With optB88-vdW//rev-vdW-DF2, we obtain for the reaction Ru(CH2CHCHCH2)(PhEt)* → Ru(cyclo[C(CHCH3)CHCHCHCHCH])(CH2CHCHCH2)* + H* on Ru(0001) precovered with 1.3 PhEt per nm² (1.59 nm² cell, PhEt: ethylbenzene) (remark: the same calculation in rev-vdW-DF2 missed its lab check on clean surfaces' barriers) a forward activation barrier from the adsorbed reactant of 0.48 eV, a transition-state energy referenced to the vapour-phase reactant of -2.17 eV and a difference in gas-referenced transition-state energy between the covered and clean surfaces (covered − clean) of 0.57 eV.
Calculations on the reaction Ni(acac)2* → Ni(acac)* + acac* on Al/Ni-terminated NiAl(110) precovered with 12.2 Al per nm² (1.64 nm² cell, acac: acetylacetonate) with optB88-vdW//rev-vdW-DF2 (remark: the same calculation in rev-vdW-DF2 missed its lab check on clean surfaces' barriers; an adsorbed state may be short-lived; the barrier may be far too high, as the path may not begin at the reactant's lowest pose; the saddle has no imaginary mode on a rigid slab; the saddle is mainly another motion than the bond's breaking) yield a forward activation barrier from the adsorbed reactant of 0.45 eV.
Calculations on the dissociation of Mo(NH₃)(CO)* into Mo(NH₃)* and CO* on Mo/N-terminated β-Mo₂N(001) with RPBE//rev-vdW-DF2 yield a forward activation barrier from the adsorbed reactant of 0.49 eV.
Calculations on the reaction Al(acac)I2* → Al(acac)I* + I* on Al-terminated θ-CuAl2(001) (acac: acetylacetonate) with rev-vdW-DF2 (remark: this method missed its lab check; an adsorbate has partly split) yield a forward activation barrier from the adsorbed reactant of 0.08 eV.
Calculations on dissociation of adsorbed Mo(CH₂CCH₂) into Mo* and CH₂CCH₂* on Mo(321) with RPBE//rev-vdW-DF2 yield a forward activation barrier from the adsorbed reactant of 0.68 eV.
Calculations on the reaction BHF* → BH* + F* on Rh(211) with rev-vdW-DF2 (remark: this method missed its lab check; a lower path, on which other bonds change too, may exist) yield a forward activation barrier from the adsorbed reactant of 0.88 eV.
With RPBE//rev-vdW-DF2, we obtain for Ir(CH₂CHCH₂)(CO)₃(ads) → Ir(CO)₃(ads) + CH₂CHCH₂(ads) on Ir(111) (remark: a bond is so stretched that an adsorbate may be little more than its pieces; a ligand is bound by another atom than usual; it probably has a faster way to split) a forward activation barrier from the adsorbed reactant of 0.96 eV.
Calculations on dissociation of adsorbed SiClI₃ into SiClI₂* and I* on Si-terminated NiSi₂(111) with optB88-vdW//rev-vdW-DF2 (remark: the same calculation in rev-vdW-DF2 missed its lab check) yield a forward activation barrier from the adsorbed reactant of 0.27 eV and a transition-state energy referenced to the vapour-phase reactant of -0.58 eV.
With rev-vdW-DF2, we obtain for the dissociation of Al(CH₃CH(CH₂)CH₃)2Br* into Al(CH₃CH(CH₂)CH₃)2* and Br* on Al-terminated γ-TiAl(110) (remark: this method missed its lab check) a forward activation barrier from the adsorbed reactant of 0.13 eV and a transition-state energy referenced to the vapour-phase reactant of -1.41 eV.
Calculations on the reaction Ti(NH2)CpCl* → TiCp(NH)Cl* + H* on N/Ti-terminated TiN(100) with optB88-vdW//rev-vdW-DF2 (remark: the same calculation in rev-vdW-DF2 missed its lab check) yield a forward activation barrier from the adsorbed reactant of 1.09 eV.
Calculations on the *AlH(N(CH₃)₂) → *Al(N(CH₃)₂) + *H step on tungsten (110) with rev-vdW-DF2 (remark: this method missed its lab check) yield a forward activation barrier from the adsorbed reactant of 0.09 eV.
With RPBE//rev-vdW-DF2, we obtain for the bond-breaking step that turns adsorbed CH₃NCH₂ into adsorbed CH₂NCH₂ plus hydrogen adatom on Hf/N-terminated HfN(100) (remark: the program warned about an electronic state) a forward activation barrier from the adsorbed reactant of 0.75 eV and a transition-state energy referenced to the vapour-phase reactant of -0.59 eV.
Calculations on Ti(CH2)(CH3)* → Ti(CH3)* + CH2* on Si-terminated C54-TiSi2(111) with rev-vdW-DF2 (remark: this method missed its lab check) yield a forward activation barrier from the adsorbed reactant of 0.59 eV.
Calculations on SiBrCH₃* dissociation to SiCH₃* + Br* over Si-terminated TiSi(210) (lattice constants b < c < a) with RPBE//rev-vdW-DF2 yield a forward activation barrier from the adsorbed reactant of 0.37 eV.
With optB88-vdW//rev-vdW-DF2, we obtain for the formation of Rh(CO)₂* and CH₃CH(CH₂)CH₃* from Rh(CH₃CH(CH₂)CH₃)(CO)₂* on RhAl(110) terminated by both Al and Rh atoms (remark: the same calculation in rev-vdW-DF2 missed its lab check) a forward activation barrier from the adsorbed reactant of 0.61 eV.
Calculations on the reaction Al(N(CH3)2)2(acac)* → Al(N(CH3)2)2* + acac* on Al/Ir-terminated IrAl(110) (acac: acetylacetonate) with rev-vdW-DF2 (remark: this method missed its lab check; the saddle has no imaginary mode on a rigid slab; the barrier may be too low, as DFT didn't follow the whole path) yield a forward activation barrier from the adsorbed reactant of 0.94 eV and a transition-state energy referenced to the vapour-phase reactant of -1.71 eV.